Relaxed structures from a DFT study of a W vacancy near the interface of h-BN on monolayer WSe2

They can include metastable forms and reference structures, such as a clean host or a free molecule. Learned potentials proposed many of the starting structures, and made any amorphous part.

A periodic cell (B84N84Se32W15, charge -1, net moment 1 μB), relaxed in r2SCAN+rVV10:
215
Lattice="13.1978 0 0 0 11.4296 0 0 0 16.7688" pbc="T T T"
Se 4.093 7.144 1.526
Se 0.814 7.154 1.528
Se 0.733 1.47 1.613
Se 4.181 1.479 1.607
Se 7.444 1.498 1.552
Se 10.664 1.498 1.556
Se 2.453 4.268 1.607
Se 5.789 4.348 1.559
Se 12.322 4.347 1.56
Se 9.052 4.351 1.564
Se 7.403 7.201 1.574
Se 10.703 7.194 1.577
Se 5.764 10.065 1.571
Se 9.054 10.051 1.568
Se 12.335 10.057 1.564
Se 2.456 10.321 2.026
W 9.053 0.538 3.235
W 12.272 0.544 3.235
W 5.836 0.561 3.235
W 0.723 3.365 3.235
W 4.187 3.375 3.235
W 7.423 3.389 3.235
W 10.685 3.393 3.235
W 2.452 6.234 3.235
W 5.748 6.238 3.235
W 9.052 6.245 3.235
W 12.363 6.237 3.235
W 0.683 8.968 3.235
W 4.219 8.954 3.235
W 7.41 9.109 3.235
W 10.699 9.107 3.235
Se 2.456 10.321 4.445
Se 0.732 1.47 4.858
Se 4.181 1.479 4.863
Se 7.444 1.498 4.918
Se 10.664 1.498 4.914
Se 2.453 4.268 4.864
Se 5.789 4.348 4.912
Se 12.322 4.347 4.911
Se 9.052 4.351 4.907
Se 4.093 7.144 4.945
Se 0.814 7.154 4.942
Se 7.403 7.201 4.897
Se 10.703 7.194 4.894
Se 5.764 10.065 4.899
Se 9.054 10.051 4.903
Se 12.335 10.057 4.906
B 2.749 0.122 8.3
N 4.162 0.39 8.323
B 0.392 0.938 8.318
B 6.99 0.937 8.347
N 1.806 1.208 8.322
B 4.633 1.752 8.32
B 11.233 1.752 8.35
N 6.048 2.025 8.345
B 2.277 2.568 8.326
N 3.691 2.841 8.334
N 1.333 3.657 8.347
B 1.805 5.016 8.348
B 3.691 6.65 8.34
B 1.333 7.466 8.328
B 7.932 7.467 8.349
N 2.747 7.739 8.321
B 5.577 8.283 8.335
B 12.174 8.283 8.335
N 0.391 8.556 8.318
N 6.99 8.556 8.346
B 3.22 9.099 8.3
N 4.633 9.371 8.317
N 11.231 9.371 8.342
B 0.861 9.917 8.298
N 2.276 10.188 8.274
B 5.105 10.733 8.321
B 11.704 10.733 8.336
N 6.519 11.005 8.345
N 13.118 11.006 8.319
B 9.347 0.119 8.369
N 10.761 0.391 8.358
N 8.405 1.208 8.364
N 12.646 2.025 8.352
B 8.876 2.568 8.352
N 10.29 2.842 8.356
B 6.518 3.385 8.358
B 13.117 3.384 8.359
N 7.932 3.657 8.353
B 4.162 4.2 8.353
B 10.762 4.202 8.367
N 5.576 4.473 8.383
N 12.175 4.474 8.391
B 8.404 5.017 8.354
N 3.22 5.29 8.35
N 9.819 5.291 8.36
B 6.048 5.833 8.366
B 12.646 5.833 8.37
N 0.863 6.105 8.36
N 7.462 6.105 8.362
B 10.29 6.651 8.353
N 5.106 6.922 8.354
N 11.705 6.922 8.36
N 9.346 7.739 8.352
B 9.817 9.1 8.358
B 7.462 9.917 8.357
N 8.875 10.189 8.387
N 2.745 0.124 11.62
N 9.344 0.124 11.62
B 4.16 0.396 11.62
B 10.758 0.396 11.62
N 0.389 0.94 11.62
N 6.988 0.94 11.62
B 1.803 1.212 11.62
B 8.402 1.212 11.62
N 4.631 1.756 11.62
N 11.23 1.757 11.62
B 6.045 2.029 11.62
B 12.644 2.029 11.62
N 2.274 2.573 11.62
N 8.873 2.573 11.62
B 3.688 2.845 11.62
B 10.287 2.845 11.62
N 6.516 3.389 11.62
N 13.115 3.389 11.62
B 1.331 3.661 11.62
B 7.93 3.661 11.62
N 4.159 4.206 11.62
N 10.758 4.206 11.62
B 5.573 4.478 11.62
B 12.172 4.478 11.62
N 1.803 5.022 11.62
N 8.402 5.022 11.62
B 3.217 5.294 11.62
B 9.816 5.294 11.62
N 6.045 5.839 11.62
N 12.644 5.839 11.62
B 0.86 6.111 11.62
B 7.459 6.111 11.62
N 3.688 6.655 11.62
N 10.287 6.655 11.62
B 5.102 6.927 11.62
B 11.701 6.927 11.62
N 1.331 7.472 11.62
N 7.93 7.472 11.62
B 2.745 7.744 11.62
B 9.344 7.744 11.62
N 5.574 8.288 11.62
N 12.173 8.288 11.62
B 0.389 8.56 11.62
B 6.988 8.56 11.62
N 3.217 9.104 11.62
N 9.816 9.104 11.62
B 4.631 9.377 11.62
B 11.23 9.377 11.62
N 0.86 9.921 11.62
N 7.459 9.921 11.62
B 2.274 10.193 11.62
B 8.873 10.193 11.62
N 5.102 10.737 11.62
N 11.701 10.737 11.62
B 6.516 11.009 11.62
B 13.115 11.01 11.62
N 12.175 4.474 14.849
B 2.749 0.121 14.939
B 9.348 0.119 14.87
N 4.163 0.39 14.917
N 10.761 0.391 14.881
B 0.392 0.938 14.921
B 6.991 0.937 14.892
N 1.807 1.208 14.917
N 8.406 1.208 14.875
B 4.634 1.752 14.919
B 11.233 1.752 14.89
N 6.048 2.025 14.894
N 12.646 2.025 14.887
B 2.277 2.568 14.913
B 8.876 2.568 14.888
N 3.691 2.841 14.906
N 10.29 2.841 14.884
B 6.518 3.384 14.882
B 13.117 3.384 14.88
N 1.333 3.656 14.893
N 7.933 3.657 14.886
B 4.162 4.2 14.886
B 10.762 4.202 14.873
N 5.576 4.473 14.856
B 1.806 5.016 14.892
B 8.405 5.017 14.886
N 3.22 5.29 14.889
N 9.819 5.291 14.879
B 6.048 5.833 14.873
B 12.647 5.833 14.87
N 0.863 6.105 14.88
N 7.462 6.105 14.878
B 3.691 6.65 14.899
B 10.29 6.651 14.886
N 5.106 6.922 14.885
N 11.705 6.922 14.88
B 1.333 7.466 14.911
B 7.933 7.466 14.891
N 2.748 7.739 14.918
N 9.347 7.739 14.888
B 5.577 8.283 14.904
B 12.175 8.283 14.904
N 0.391 8.556 14.921
N 6.99 8.556 14.893
B 3.22 9.099 14.939
B 9.817 9.1 14.882
N 4.633 9.371 14.922
N 11.232 9.371 14.898
B 0.861 9.917 14.942
B 7.462 9.917 14.883
N 8.875 10.188 14.853
B 5.105 10.733 14.918
B 11.704 10.733 14.903
N 6.52 11.005 14.894
N 13.118 11.005 14.921
N 2.277 10.188 14.965

A periodic cell (B84N84Se32W15, charge -2, net moment 2 μB), relaxed in r2SCAN+rVV10:
215
Lattice="13.1978 0 0 0 11.4296 0 0 0 16.7688" pbc="T T T"
Se 0.956 1.232 1.472
Se 10.923 1.198 1.539
Se 12.581 4.058 1.537
Se 4.384 1.171 1.634
Se 7.679 1.178 1.573
Se 2.746 3.961 1.58
Se 6.065 4.033 1.568
Se 9.318 4.057 1.562
Se 1.085 6.831 1.57
Se 4.383 6.832 1.58
Se 7.678 6.913 1.579
Se 10.974 6.911 1.567
Se 5.985 9.758 1.626
Se 9.332 9.75 1.574
Se 12.69 9.754 1.594
Se 2.74 9.727 1.681
W 9.328 0.23 3.234
W 12.59 0.294 3.192
W 1.004 3.068 3.187
W 4.451 3.055 3.237
W 7.699 3.083 3.24
W 10.958 3.092 3.217
W 2.73 5.873 3.24
W 6.055 5.918 3.243
W 12.606 5.926 3.231
W 9.332 5.956 3.236
W 7.683 8.807 3.25
W 10.994 8.809 3.232
W 6.059 0.262 3.27
W 1.137 8.703 3.25
W 4.365 8.697 3.279
Se 1.123 1.13 4.729
Se 4.449 1.187 4.93
Se 7.715 1.187 4.919
Se 10.965 1.195 4.892
Se 2.72 3.935 4.864
Se 6.066 4.026 4.915
Se 12.605 4.025 4.89
Se 9.337 4.051 4.9
Se 1.077 6.814 4.912
Se 4.384 6.794 4.923
Se 7.686 6.903 4.907
Se 10.981 6.909 4.899
Se 6.006 9.751 4.905
Se 9.348 9.755 4.903
Se 12.687 9.78 4.855
Se 2.747 9.603 4.958
B 0.317 1.014 8.317
N 1.73 1.286 8.348
B 4.557 1.828 8.338
B 11.156 1.83 8.332
N 12.569 2.103 8.322
B 2.2 2.645 8.328
N 3.614 2.918 8.339
N 10.213 2.919 8.343
B 13.041 3.463 8.33
N 1.256 3.735 8.332
B 4.084 4.278 8.345
B 10.684 4.28 8.344
B 1.728 5.095 8.342
N 3.142 5.368 8.347
N 9.741 5.369 8.349
B 10.214 6.73 8.348
B 1.258 7.544 8.349
N 9.27 7.818 8.347
B 12.1 8.362 8.341
N 0.315 8.633 8.341
B 3.141 9.178 8.338
B 9.741 9.179 8.344
N 11.155 9.45 8.336
B 0.787 9.995 8.333
B 5.026 10.811 8.349
B 11.628 10.811 8.33
N 13.041 11.084 8.326
B 2.671 0.197 8.354
B 9.27 0.198 8.367
N 4.085 0.468 8.371
N 10.684 0.469 8.357
B 6.913 1.015 8.358
N 8.329 1.287 8.381
N 5.971 2.103 8.36
B 8.799 2.646 8.352
B 6.44 3.462 8.355
N 7.856 3.735 8.353
N 5.498 4.552 8.375
N 12.097 4.552 8.363
B 8.327 5.096 8.351
B 5.969 5.912 8.375
B 12.57 5.912 8.366
N 0.785 6.183 8.372
N 7.384 6.184 8.376
B 3.613 6.729 8.355
N 5.029 7.001 8.381
N 11.628 7.001 8.371
B 7.855 7.545 8.352
N 2.671 7.816 8.358
B 5.498 8.362 8.355
N 6.913 8.634 8.355
N 4.556 9.45 8.351
B 7.384 9.995 8.353
N 2.198 10.267 8.367
N 8.798 10.267 8.372
N 6.442 11.084 8.356
N 2.667 0.205 11.62
N 9.266 0.205 11.619
B 4.081 0.477 11.624
B 10.68 0.477 11.614
N 0.31 1.021 11.609
N 6.909 1.021 11.626
B 1.724 1.293 11.614
B 8.323 1.293 11.621
N 4.552 1.838 11.624
N 11.151 1.838 11.61
B 5.966 2.11 11.625
B 12.566 2.109 11.609
N 2.196 2.654 11.615
N 8.794 2.654 11.619
B 3.61 2.926 11.621
B 10.209 2.926 11.614
N 6.438 3.47 11.625
N 13.037 3.47 11.609
B 1.253 3.742 11.613
B 7.852 3.742 11.622
N 4.081 4.287 11.624
N 10.68 4.287 11.613
B 5.495 4.559 11.626
B 12.094 4.559 11.612
N 1.724 5.103 11.617
N 8.323 5.103 11.622
B 3.139 5.375 11.623
B 9.737 5.375 11.618
N 5.966 5.92 11.628
N 12.565 5.92 11.615
B 0.782 6.192 11.618
B 7.38 6.192 11.626
N 3.61 6.736 11.627
N 10.209 6.736 11.619
B 5.024 7.008 11.629
B 11.623 7.008 11.617
N 1.253 7.552 11.621
N 7.852 7.552 11.626
B 2.667 7.825 11.625
B 9.266 7.824 11.622
N 5.495 8.369 11.63
N 12.094 8.369 11.617
B 0.311 8.641 11.619
B 6.909 8.641 11.628
N 3.139 9.185 11.627
N 9.737 9.185 11.62
B 4.552 9.457 11.629
B 11.151 9.457 11.617
N 0.782 10.002 11.618
N 7.38 10.001 11.627
B 2.196 10.274 11.621
B 8.794 10.274 11.622
N 5.024 10.818 11.628
N 11.623 10.818 11.614
B 6.437 11.09 11.627
B 13.037 11.09 11.613
N 12.095 4.559 14.849
B 2.669 0.204 14.885
B 9.268 0.204 14.87
N 4.083 0.475 14.885
N 10.682 0.475 14.86
B 0.314 1.022 14.893
B 6.911 1.021 14.902
N 1.728 1.293 14.859
N 8.326 1.293 14.867
B 4.554 1.835 14.913
B 11.155 1.836 14.875
N 5.969 2.109 14.902
N 12.566 2.11 14.867
B 2.198 2.651 14.892
B 8.797 2.653 14.886
N 3.612 2.925 14.9
N 10.211 2.925 14.877
B 6.438 3.469 14.9
B 13.038 3.469 14.875
N 1.254 3.741 14.886
N 7.853 3.742 14.893
B 4.082 4.285 14.902
B 10.682 4.286 14.877
N 5.496 4.559 14.88
B 1.725 5.101 14.893
B 8.325 5.102 14.893
N 3.14 5.375 14.901
N 9.739 5.376 14.885
B 5.967 5.919 14.884
B 12.567 5.919 14.861
N 0.783 6.19 14.867
N 7.382 6.19 14.878
B 3.611 6.736 14.907
B 10.211 6.736 14.888
N 5.026 7.008 14.883
N 11.625 7.008 14.862
B 1.255 7.551 14.901
B 7.853 7.551 14.902
N 2.668 7.823 14.911
N 9.268 7.824 14.898
B 5.496 8.369 14.913
B 12.097 8.368 14.893
N 0.312 8.64 14.898
N 6.911 8.64 14.909
B 3.139 9.185 14.924
B 9.739 9.185 14.897
N 4.554 9.456 14.919
N 11.153 9.456 14.895
B 0.784 10.002 14.904
B 7.382 10.002 14.906
N 2.196 10.274 14.887
N 8.796 10.274 14.875
B 5.024 10.818 14.917
B 11.626 10.818 14.891
N 6.44 11.09 14.909
N 13.039 11.09 14.892

A periodic cell (B84N84Se32W15, charge -4), relaxed in r2SCAN+rVV10:
215
Lattice="13.1978 0 0 0 11.4296 0 0 0 16.7688" pbc="T T T"
Se 10.849 1.201 1.545
Se 12.5 4.049 1.546
Se 0.904 1.206 1.558
Se 4.35 1.196 1.589
Se 7.614 1.19 1.554
Se 2.649 3.943 1.594
Se 5.986 4.043 1.551
Se 9.24 4.062 1.565
Se 0.995 6.828 1.574
Se 4.291 6.822 1.577
Se 7.592 6.918 1.574
Se 10.89 6.914 1.572
Se 5.898 9.757 1.604
Se 9.25 9.759 1.576
Se 12.6 9.756 1.604
Se 2.652 9.717 1.692
W 5.992 0.268 3.231
W 9.239 0.252 3.233
W 12.479 0.279 3.22
W 0.905 3.072 3.219
W 4.384 3.071 3.229
W 7.613 3.09 3.231
W 10.872 3.094 3.227
W 2.641 5.861 3.241
W 5.97 5.913 3.236
W 12.516 5.918 3.235
W 9.243 5.963 3.235
W 7.59 8.815 3.238
W 10.908 8.812 3.237
W 1.029 8.696 3.256
W 4.281 8.696 3.258
Se 0.966 1.164 4.8
Se 4.331 1.176 4.842
Se 7.614 1.192 4.91
Se 10.86 1.201 4.909
Se 2.643 3.929 4.867
Se 5.986 4.035 4.914
Se 12.506 4.035 4.908
Se 9.243 4.057 4.897
Se 0.988 6.809 4.913
Se 4.297 6.802 4.91
Se 7.594 6.915 4.898
Se 10.889 6.911 4.899
Se 2.654 9.613 4.934
Se 5.91 9.766 4.879
Se 9.251 9.762 4.896
Se 12.59 9.771 4.871
B 2.693 0.196 8.335
B 0.339 1.014 8.302
B 6.935 1.014 8.331
N 1.752 1.286 8.343
B 4.578 1.827 8.304
B 11.179 1.829 8.331
N 5.993 2.102 8.335
N 12.591 2.102 8.331
B 2.222 2.644 8.314
B 8.821 2.646 8.342
N 3.636 2.917 8.325
N 10.235 2.918 8.347
B 6.462 3.462 8.335
B 13.062 3.462 8.332
N 1.278 3.734 8.338
N 7.877 3.734 8.35
B 4.106 4.277 8.33
B 10.707 4.279 8.344
B 1.75 5.094 8.339
B 8.348 5.095 8.343
N 3.164 5.367 8.345
B 3.635 6.728 8.337
B 10.236 6.729 8.34
B 1.28 7.543 8.338
B 7.877 7.544 8.337
N 2.692 7.814 8.347
N 9.292 7.817 8.345
B 5.519 8.361 8.331
B 12.122 8.361 8.334
N 0.337 8.632 8.339
N 6.936 8.633 8.342
B 3.161 9.177 8.31
B 9.763 9.178 8.337
N 4.577 9.448 8.33
N 11.177 9.449 8.341
B 0.809 9.994 8.321
B 7.405 9.995 8.335
B 5.048 10.81 8.32
B 11.65 10.81 8.328
N 6.464 11.083 8.338
N 13.063 11.083 8.325
B 9.293 0.197 8.362
N 4.107 0.467 8.351
N 10.706 0.468 8.367
N 8.351 1.286 8.374
N 5.52 4.551 8.371
N 12.119 4.552 8.38
N 9.763 5.368 8.352
B 5.991 5.911 8.362
B 12.592 5.911 8.369
N 0.807 6.182 8.382
N 7.406 6.182 8.373
N 5.051 7 8.37
N 11.65 7.001 8.373
N 2.22 10.267 8.359
N 8.82 10.267 8.373
N 2.692 0.204 11.62
N 9.291 0.204 11.617
B 4.106 0.476 11.62
B 10.705 0.476 11.617
N 0.335 1.02 11.617
N 6.934 1.02 11.618
B 1.75 1.292 11.619
B 8.348 1.292 11.617
N 4.577 1.837 11.619
N 11.177 1.837 11.615
B 5.991 2.109 11.618
B 12.591 2.109 11.617
N 2.221 2.653 11.618
N 8.82 2.653 11.616
B 3.635 2.925 11.619
B 10.234 2.925 11.616
N 6.463 3.47 11.618
N 13.062 3.47 11.617
B 1.278 3.742 11.619
B 7.877 3.741 11.617
N 4.106 4.286 11.621
N 10.705 4.286 11.616
B 5.52 4.558 11.62
B 12.12 4.558 11.618
N 1.75 5.102 11.621
N 8.348 5.102 11.618
B 3.164 5.375 11.622
B 9.762 5.374 11.618
N 5.992 5.919 11.621
N 12.591 5.919 11.62
B 0.807 6.191 11.622
B 7.405 6.191 11.62
N 3.635 6.735 11.624
N 10.234 6.735 11.619
B 5.049 7.008 11.623
B 11.648 7.007 11.62
N 1.278 7.552 11.624
N 7.877 7.552 11.62
B 2.692 7.824 11.624
B 9.291 7.824 11.62
N 5.52 8.368 11.623
N 12.119 8.368 11.621
B 0.336 8.64 11.622
B 6.934 8.64 11.621
N 3.164 9.184 11.624
N 9.762 9.184 11.619
B 4.577 9.457 11.623
B 11.177 9.457 11.62
N 0.807 10.001 11.622
N 7.406 10.001 11.62
B 2.221 10.273 11.622
B 8.819 10.273 11.619
N 5.049 10.817 11.621
N 11.648 10.817 11.618
B 6.462 11.089 11.62
B 13.062 11.089 11.619
N 12.121 4.559 14.85
B 2.695 0.203 14.907
B 9.295 0.204 14.871
N 4.109 0.473 14.887
N 10.708 0.475 14.862
B 0.34 1.022 14.933
B 6.937 1.021 14.904
N 1.754 1.292 14.888
N 8.353 1.293 14.858
B 4.581 1.834 14.933
B 11.181 1.836 14.894
N 5.996 2.109 14.898
N 12.592 2.11 14.889
B 2.224 2.651 14.919
B 8.823 2.653 14.888
N 3.638 2.924 14.911
N 10.237 2.925 14.88
B 6.464 3.469 14.899
B 13.064 3.468 14.896
N 1.28 3.741 14.896
N 7.88 3.741 14.883
B 4.108 4.284 14.91
B 10.709 4.286 14.885
N 5.522 4.559 14.867
B 1.752 5.101 14.905
B 8.351 5.102 14.892
N 3.166 5.374 14.902
N 9.765 5.375 14.882
B 5.993 5.918 14.881
B 12.594 5.918 14.87
N 0.809 6.189 14.867
N 7.408 6.189 14.867
B 3.638 6.735 14.919
B 10.238 6.736 14.897
N 5.053 7.007 14.881
N 11.652 7.008 14.867
B 1.282 7.55 14.917
B 7.879 7.551 14.904
N 2.695 7.822 14.918
N 9.294 7.824 14.895
B 5.522 8.368 14.918
B 12.124 8.368 14.909
N 0.339 8.639 14.91
N 6.938 8.64 14.903
B 3.164 9.185 14.941
B 9.765 9.185 14.903
N 4.58 9.456 14.919
N 11.179 9.456 14.899
B 0.811 10.002 14.928
B 7.408 10.002 14.907
N 2.222 10.274 14.897
N 8.822 10.274 14.866
B 5.05 10.817 14.923
B 11.653 10.817 14.908
N 6.466 11.09 14.903
N 13.065 11.09 14.914

A periodic cell (B84N84Se32W15, charge -4), relaxed in r2SCAN+rVV10:
215
Lattice="13.1978 0 0 0 11.4296 0 0 0 16.7688" pbc="T T T"
Se 1.019 1.175 1.619
Se 4.424 1.174 1.616
Se 7.7 1.18 1.561
Se 10.941 1.189 1.558
Se 2.731 3.923 1.604
Se 6.073 4.027 1.557
Se 9.327 4.049 1.573
Se 12.588 4.032 1.558
Se 1.077 6.806 1.57
Se 4.381 6.798 1.573
Se 7.679 6.905 1.577
Se 10.975 6.902 1.576
Se 2.74 9.648 1.614
Se 9.336 9.75 1.579
Se 5.989 9.75 1.602
Se 12.68 9.752 1.606
W 9.326 0.241 3.24
W 6.078 0.258 3.24
W 12.566 0.267 3.24
W 0.988 3.061 3.24
W 4.472 3.059 3.24
W 7.699 3.079 3.24
W 10.958 3.083 3.24
W 2.727 5.849 3.239
W 6.057 5.901 3.24
W 12.602 5.907 3.24
W 9.329 5.952 3.24
W 1.114 8.686 3.239
W 4.366 8.683 3.239
W 7.677 8.804 3.24
W 10.993 8.801 3.24
Se 1.019 1.175 4.862
Se 4.425 1.174 4.864
Se 7.7 1.18 4.918
Se 10.941 1.189 4.922
Se 2.731 3.924 4.875
Se 6.073 4.027 4.922
Se 9.327 4.049 4.906
Se 12.588 4.032 4.921
Se 1.078 6.807 4.908
Se 4.38 6.799 4.905
Se 7.679 6.905 4.902
Se 10.975 6.902 4.903
Se 2.74 9.65 4.861
Se 5.989 9.75 4.876
Se 9.336 9.75 4.9
Se 12.68 9.752 4.873
B 2.67 0.194 8.337
B 0.316 1.012 8.31
B 6.913 1.011 8.341
B 4.556 1.824 8.311
B 11.156 1.826 8.342
N 5.971 2.099 8.346
N 12.568 2.099 8.342
B 2.2 2.641 8.323
N 3.614 2.915 8.333
B 6.439 3.459 8.341
B 13.04 3.459 8.338
N 1.256 3.731 8.341
B 4.083 4.274 8.332
B 1.727 5.091 8.337
B 8.326 5.092 8.349
N 3.141 5.364 8.343
B 3.613 6.726 8.332
B 10.213 6.726 8.348
B 1.257 7.54 8.332
B 7.854 7.541 8.341
N 2.67 7.812 8.335
N 9.269 7.814 8.349
B 5.497 8.359 8.331
B 12.099 8.358 8.338
N 0.314 8.63 8.339
N 6.913 8.63 8.345
B 3.139 9.175 8.302
B 9.74 9.176 8.339
N 4.555 9.446 8.326
N 11.155 9.446 8.343
B 0.786 9.992 8.319
B 7.383 9.992 8.338
N 2.197 10.264 8.349
B 5.025 10.807 8.32
B 11.628 10.808 8.332
N 6.441 11.08 8.342
N 13.04 11.08 8.329
B 9.27 0.195 8.37
N 4.084 0.464 8.354
N 10.683 0.465 8.375
N 1.73 1.283 8.357
N 8.328 1.283 8.387
B 8.798 2.643 8.353
N 10.213 2.915 8.359
N 7.855 3.732 8.357
B 10.684 4.276 8.353
N 5.497 4.549 8.373
N 12.096 4.549 8.385
N 9.741 5.366 8.359
B 5.968 5.909 8.364
B 12.569 5.908 8.373
N 0.784 6.179 8.378
N 7.383 6.18 8.376
N 5.028 6.998 8.371
N 11.627 6.998 8.381
N 8.797 10.264 8.375
N 2.666 0.198 11.623
N 9.265 0.198 11.624
B 4.08 0.47 11.624
B 10.679 0.47 11.623
N 0.309 1.014 11.623
N 6.908 1.014 11.624
B 1.724 1.286 11.624
B 8.322 1.286 11.624
N 4.552 1.831 11.624
N 11.151 1.831 11.623
B 5.965 2.103 11.624
B 12.565 2.103 11.623
N 2.195 2.647 11.624
N 8.794 2.647 11.624
B 3.609 2.919 11.624
B 10.208 2.919 11.624
N 6.437 3.463 11.624
N 13.036 3.463 11.623
B 1.253 3.735 11.624
B 7.851 3.735 11.624
N 4.08 4.28 11.624
N 10.679 4.28 11.623
B 5.494 4.552 11.624
B 12.094 4.552 11.623
N 1.724 5.096 11.623
N 8.323 5.096 11.624
B 3.138 5.369 11.624
B 9.737 5.368 11.624
N 5.966 5.913 11.624
N 12.565 5.913 11.623
B 0.781 6.185 11.623
B 7.38 6.185 11.624
N 3.609 6.729 11.624
N 10.208 6.729 11.624
B 5.023 7.001 11.624
B 11.622 7.001 11.623
N 1.252 7.546 11.623
N 7.851 7.545 11.624
B 2.667 7.818 11.623
B 9.265 7.818 11.624
N 5.494 8.362 11.624
N 12.093 8.362 11.623
B 0.31 8.634 11.623
B 6.908 8.634 11.624
N 3.138 9.178 11.623
N 9.737 9.178 11.624
B 4.551 9.451 11.624
B 11.151 9.45 11.623
N 0.781 9.995 11.623
N 7.38 9.995 11.624
B 2.195 10.267 11.623
B 8.794 10.267 11.624
N 5.023 10.811 11.624
N 11.622 10.811 11.623
B 6.436 11.083 11.624
B 13.037 11.083 11.623
B 2.67 0.193 14.911
B 9.27 0.194 14.878
N 4.084 0.464 14.894
N 10.683 0.465 14.872
B 0.316 1.011 14.937
B 6.912 1.011 14.908
N 1.73 1.283 14.891
N 8.328 1.283 14.861
B 4.556 1.824 14.937
B 11.156 1.826 14.905
N 5.971 2.099 14.903
N 12.568 2.099 14.905
B 2.2 2.641 14.924
B 8.798 2.643 14.895
N 3.614 2.914 14.915
N 10.213 2.915 14.888
B 6.439 3.459 14.907
B 13.04 3.459 14.908
N 1.255 3.731 14.906
N 7.855 3.731 14.891
B 4.083 4.274 14.915
B 10.684 4.276 14.894
N 5.497 4.548 14.875
N 12.096 4.549 14.861
B 1.727 5.091 14.909
B 8.326 5.092 14.899
N 3.141 5.364 14.904
N 9.74 5.365 14.889
B 5.968 5.908 14.884
B 12.569 5.908 14.874
N 0.784 6.179 14.868
N 7.383 6.179 14.873
B 3.612 6.725 14.915
B 10.213 6.726 14.9
N 5.028 6.998 14.877
N 11.627 6.998 14.866
B 1.257 7.54 14.915
B 7.854 7.541 14.908
N 2.67 7.812 14.912
N 9.269 7.814 14.899
B 5.497 8.358 14.917
B 12.099 8.358 14.909
N 0.314 8.629 14.908
N 6.913 8.63 14.903
B 3.139 9.175 14.946
B 9.74 9.175 14.909
N 4.555 9.446 14.922
N 11.154 9.446 14.904
B 0.786 9.992 14.929
B 7.383 9.992 14.911
N 2.197 10.264 14.898
N 8.797 10.264 14.873
B 5.025 10.807 14.928
B 11.628 10.807 14.915
N 6.441 11.08 14.906
N 13.04 11.08 14.918
